Simulation summary

r2SCAN predicts that Ga2CrTe4 in No. 164 has a density of states N(E) averaged over approximately E_F ± 0.2 eV of 0.337 states/eV per atom, a spin polarization near E_F of 58.15 % and a highest spin moment of any atom of 3.736 Bohr magnetons.
LDA predicts that CuAl in Pm-3m (+2.4% biaxial strain in the (001) plane, other dimensions held) has a density of states N(E) averaged over approximately E_F ± 0.2 eV of 0.332 states/eV per atom, an average band velocity magnitude at E_F of 9.027 10⁵ m/s and an average in-plane stress (σ_xx + σ_yy)/2 (tensile > 0) of 5.079 GPa.
r2SCAN gives GaCdPt2 in No. 123 a density of states N(E) averaged over approximately E_F ± 0.2 eV of 0.282 states/eV per atom, an average band velocity magnitude at E_F of 8.408 10⁵ m/s, a direction-averaged ω_p of 6.650 eV, an ω_p (basal plane) of 6.217 eV, an intraband plasma energy for polarisation parallel to the c axis of 7.440 eV and a direction-averaged resistivity scaling figure of merit (ρ_0λ) of 12.98 10⁻¹⁶ Ω m².
PBEsol+SOC predicts that InTi3 in No. 223 has a density of states N(E) averaged over approximately E_F ± 0.2 eV of 1.339 states/eV per atom.
PBEsol gives Pd3Al2 in I4/mmm a density of states N(E) averaged over approximately E_F ± 0.2 eV of 0.320 states/eV per atom, a direction-averaged ω_p of 6.986 eV, an ω_p (basal plane) of 7.557 eV, an intraband plasma energy for polarisation parallel to the c axis of 5.674 eV, a direction-averaged resistivity scaling figure of merit (ρ_0λ) of 9.365 10⁻¹⁶ Ω m² and an in-plane ρ_0 × λ (⊥ c) of 7.847 10⁻¹⁶ Ω m².
PBEsol gives vanadium metal in No. 70 a density of states N(E) averaged over approximately E_F ± 0.2 eV of 1.293 states/eV per atom and an average band velocity magnitude at E_F of 4.038 10⁵ m/s.
HISS gives PdCoSi2 in No. 26 (at the lattice parameters of IrPdSi2) a density of states N(E) averaged over approximately E_F ± 0.2 eV of 0.114 states/eV per atom.
MS2 predicts that Pd3W in No. 139 (at p = 5 GPa) has a density of states N(E) averaged over approximately E_F ± 0.2 eV of 0.632 states/eV per atom and an average band velocity magnitude at E_F of 3.966 10⁵ m/s.
MN15-L predicts that NbCuNi6 in Cmmm (-3% biaxial strain in the (001) plane) has a density of states N(E) averaged over approximately E_F ± 0.2 eV of 0.886 states/eV per atom.
LDA gives BiTaTi2 in No. 123 a density of states N(E) averaged over approximately E_F ± 0.2 eV of 0.723 states/eV per atom and an average band velocity magnitude at E_F of 3.495 10⁵ m/s.
HISS predicts that Ba2CuSe3 in Immm has a density of states N(E) averaged over approximately E_F ± 0.2 eV of 0.095 states/eV per atom.
HSE12s predicts that VZr2CN in No. 5 has a density of states N(E) averaged over approximately E_F ± 0.2 eV of 0.276 states/eV per atom.
r2SCAN predicts that In2SbSe in No. 123 has a density of states N(E) averaged over approximately E_F ± 0.2 eV of 0.305 states/eV per atom.
r2SCAN+D3(BJ) gives GaInAsSb in No. 160 a density of states N(E) averaged over approximately E_F ± 0.2 eV of 0.071 states/eV per atom.
r2SCAN predicts that ZnAuLu2 in No. 6 (at the lattice parameters of Y2AuZn) has a density of states N(E) averaged over approximately E_F ± 0.2 eV of 0.599 states/eV per atom, an average band velocity magnitude at E_F of 4.067 10⁵ m/s, a direction-averaged ω_p of 3.777 eV and a direction-averaged resistivity scaling figure of merit (ρ_0λ) of 16.83 10⁻¹⁶ Ω m².
r2SCAN+SOC gives Ag2PdHf3 in No. 123 a density of states N(E) averaged over approximately E_F ± 0.2 eV of 1.072 states/eV per atom.